DFT results

BaO<sub>6</sub>SnSrZr [#216] (+1.2% biaxial strain in the (001) plane) was studied in SevenNet-l3i5+D3(BJ) (machine-learned potential), where its E(ε) − E(0) equals 4.129 meV per atom and its average in-plane stress (tensile positive) equals 3.734 GPa.
NiPtSi<sub>2</sub> [#26] (-2.25% biaxial strain in the (001) plane) was studied in PET-OMat-S (machine-learned potential), where its E(ε) − E(0) equals 10.51 meV per atom and its average in-plane stress (tensile positive) equals -5.575 GPa.
Within MACE-MPA-0 (machine-learned potential), gamma-NOTa (+1.6% uniaxial strain along [100]) is found to have an E(ε) − E(0) of 2.429 meV per atom and a uniaxial stress (tension positive) of 3.456 GPa.
ordered Si<sub>0.5</sub>Ge<sub>0.5</sub> [#53] (-3% biaxial strain in the (001) plane, other dimensions held) was studied in GFN1-xTB (tight binding), where its E(ε) − E(0) equals 25.46 meV per atom and its average in-plane stress (tensile positive) equals -6.349 GPa.
Pb<sub>4</sub>S<sub>3</sub>SnTe<sub>2</sub> [#107] (+1.5% biaxial strain in the (001) plane) was studied in SevenNet-l3i5 (machine-learned potential), where its E(ε) − E(0) equals 4.355 meV per atom and its average in-plane stress (tensile positive) equals 1.501 GPa.
Within PET-OMat-S (machine-learned potential), Co<sub>3</sub>Fe<sub>4</sub>Mn [#6] (-1.5% uniaxial strain along [001], other dimensions held) is found to have an E(ε) − E(0) of 2.592 meV per atom and a uniaxial stress (tension positive) of -4.963 GPa.
Within DFT (r2SCAN), a 2D slab of Bi<sub>4</sub>GeSe<sub>8</sub>Sn (+1% biaxial strain in its plane) is found to have an E(ε) − E(0) of 1.233 meV per atom and a mean normal membrane stress (tension positive) of 1.017 N/m.
Within DFT (PBEsol), Sc2InAlN4 [R-3m] (+2% uniaxial strain along [0001], other dimensions held) is found to have an E(ε) − E(0) of 5.413 meV per atom and a uniaxial stress (tension positive) of 8.243 GPa.
zinc-blende CuCl [F-43m] (+0.75% biaxial strain in the (110) plane) was studied in GFN1-xTB (tight binding), where its E(ε) − E(0) equals 0.515 meV per atom and its average in-plane stress (tensile positive) equals 0.531 GPa.
rock-salt BrNa [#225] (+2.4% biaxial strain in the (001) plane, other dimensions held) was studied in PET-OMat-S+D3(BJ) (machine-learned potential), where its E(ε) − E(0) equals 4.607 meV per atom and its average in-plane stress (tensile positive) equals 1.141 GPa.
La2CdMoO6 [R-3] (-3% biaxial strain in the (0001) plane) was studied in MACE-MPA-0 (machine-learned potential), where its E(ε) − E(0) equals 20.77 meV per atom and its average in-plane stress (tensile positive) equals -7.700 GPa.
AgCuSe [#63] (+1.8% shear strain between [001] and [100]) was studied in PBEsol+U, where its E(ε) − E(0) equals 0.233 meV per atom and its shear stress equals 0.218 GPa.
Cr<sub>2</sub>K<sub>3</sub>NaO<sub>8</sub> [#164] (-2% uniaxial strain along [0001]) was studied in DFT (PBE), where its E(ε) − E(0) equals 1.510 meV per atom and its uniaxial stress (tension positive) equals -1.350 GPa.
Within GFN1-xTB (tight binding), Ti4C3 [R-3m] (+1.5% biaxial strain in the (10-10) plane) (remark: doubtful: it relaxed to a cell whose proportions differ from the given one's by over 8%) is found to have an E(ε) − E(0) of 1.739 meV per atom and an average in-plane stress (tensile positive) of 1.557 GPa.
InLiNiZr<sub>2</sub> [#65] (+0.5% biaxial strain in the (001) plane) was studied in MACE-MPA-0 (machine-learned potential), where its E(ε) − E(0) equals 0.183 meV per atom and its average in-plane stress (tensile positive) equals 0.325 GPa.
dyscrasite (Ag<sub>3</sub>Sb) [#25] (+1% biaxial strain in the (001) plane, other dimensions held) was studied in PET-OMAD-S (machine-learned potential), where its E(ε) − E(0) equals 2.141 meV per atom and its average in-plane stress (tensile positive) equals 1.765 GPa.